Computed values

At the BEEF-vdW level, the Mg$_2$Ni$_3$P(10$\bar{1}$0) surface in #194 (4.2 Å thick layer) (remark: doubtful: it includes the strain energy of another functional's geometry) shows a surface energy per unit area of 1.5 J/m2.
According to DFT-LDA, the (11-20) surface of TaW3N4 in P-6m2 (7.2 Å film) (remark: doubtful: it includes the strain energy of another functional's geometry) has a surface energy per unit area of 2.7 J/m2.
At the PET-OMat-S (machine-learned potential) level, the FeO$_4$V-IV(001) surface (7.1 Å thick layer) (remark: not the ground state) shows a surface energy per unit area of 1.0 J/m2.
At the optPBE-vdW level, the BiSTe(110) surface in #12 (8.2 Å thick layer) shows a surface energy per unit area of 0.4 J/m2.
According to SevenNet-l3i5 (machine-learned potential), the BiCsNa$_2$(110) surface in #225 (5.7 Å thick layer) (remark: doubtful: the cells may differ in a second way, such as a distortion that only some of them made, so their differences needn't come from the stated change) has a surface energy per unit area of -0.1 J/m2.
At the r2SCAN+D3(BJ)-ATM level, the KLaS$_2$(11$\bar{2}$0) surface in #166 (10.6 Å thick layer) shows a surface energy per unit area of 0.8 J/m2.
According to HISS, the AgBiIn(100) surface in #71 (8.3 Å thick layer) (remark: doubtful: it includes the strain energy of another functional's geometry) has a surface energy per unit area of 0.6 J/m2.
According to PET-OMAD-S (machine-learned potential), the Ba$_2$GaSe(001) surface in #63 (9.1 Å thick layer) has a surface energy per unit area of 0.5 J/m2.
At the r2SCAN+SOC level, the (001) surface of TiTaGe in I4/mmm (7.1 Å film) shows a surface energy per unit area of 1.5 J/m2.
At the HSE06 hybrid DFT level, the CuMgPd$_2$(110) surface in #225 (8.6 Å thick layer) (remark: doubtful: it includes the strain energy of another functional's geometry) shows a surface energy per unit area of 1.3 J/m2.
According to r2SCAN meta-GGA, the (001) surface of Y3Au4Ga2 in C2/m (7.7 Å film) has a surface energy per unit area of 1.1 J/m2.
At the DFT (PBEsol) level, the SiTi$_2$(10$\bar{1}$0) surface in #194 (7.6 Å thick layer) shows a surface energy per unit area of 2.6 J/m2.
At the CHGNet 0.3.0 (machine-learned potential) level, the Na$_2$O$_3$U(010) surface in #12 (5.1 Å thick layer) shows a surface energy per unit area of 0.8 J/m2.
According to HSE06 hybrid DFT, the (110) surface of WCr in Pm-3m (4.2 Å film) (remark: doubtful: it includes the strain energy of another functional's geometry) has a surface energy per unit area of 3.7 J/m2.
At the DFT-LDA level, the CdO(0001) surface in #194 (4.7 Å thick layer) shows a surface energy per unit area of 0.7 J/m2. When CdO (Fm-3m) is measured, the mean surface energy is 0.5 J/m² (rough surface enthalpy from heat of dissolution of powder, heat of solution calorimetry).
According to vdW-DF-cx, the As$_4$CuPdSr$_2$(110) surface in #38 (7.9 Å thick layer) (remark: doubtful: it includes the strain energy of another functional's geometry) has a surface energy per unit area of 1.0 J/m2.